Task: estimate the DFT (r2SCAN) result for oxygen interstitial (O_i) in a-In-Ga-Zn-O with In:Ga:Zn = 2:3:1 (peroxide configuration when the defect charge is 0, one O coordinated to Ga at 1.93 and 1.96 Å, the other to Ga at 2.00 and 2.07 Å, Fermi energy at the conduction band edge, relative to ½O$_2$) (remark: a learned potential made the glass; not checked against measurements, and a related check on crystals missed; a single hole may be bound too weakly; one site in one model; includes a lasting rearrangement of the glass).
Answer: formation energy of the defect in the -1 charge state 0.47 eV

Task: estimate the r²SCAN+rVV10//rev-vdW-DF2 result for MoO$_2$Cl(ads) on Mo(321) (remark: the same calculation in rev-vdW-DF2 missed its lab check on binding energies).
Answer: adsorption Gibbs free energy ΔG$_{ads}$(T, p) at T = 200 °C and p = 10 Pa, harmonic approximation -5.62 eV, adsorption Gibbs free energy ΔG$_{ads}$(T, p) at T = 300 °C and p = 10 Pa, harmonic approximation -5.32 eV and adsorption Gibbs free energy ΔG$_{ads}$(T, p) at T = 400 °C and p = 10 Pa, harmonic approximation -5.02 eV

Task: estimate the ωB97M-V/SMD//B3LYP-D4 result for the first intermediate of Si–O bond scission in Si(OSiH$_3$)$_2$(OH)-OH (SiO$_2$ cluster model) by HF in water (3 further explicit waters, etchant at 1 mol/L, associative path; at this point: adduct).
Answer: WBI of the Si–O bond to the leaving group 0.68, net atomic charge of the silicon centre from intrinsic atomic orbitals 1.91 e, intrinsic atomic orbital (IAO) charge of the departing oxygen -0.87 e and Wiberg bond index (WBI) for the new Si-F bond 0.48

Task: estimate the DFT (r2SCAN) result for an O atom (bonded to 3 In; 3.19 Å from the defect) at an O vacancy (charge 0; the missing O was bonded to 4 In; nearest metals In at 1.8 Å, In at 2.0 Å, In at 2.6 Å, In at 3.0 Å and In at 3.7 Å) in glassy In$_2$O$_3$ (remark: not checked against measurements; a learned potential made the glass; it may ionize in a larger cell; with the core hole its sign may differ).
Answer: initial-state O 1s binding energy relative to the average for oxygen in the defect-free film 0.02 eV and initial-state oxygen 1s core-electron binding energy minus that of the same atom without the defect -0.11 eV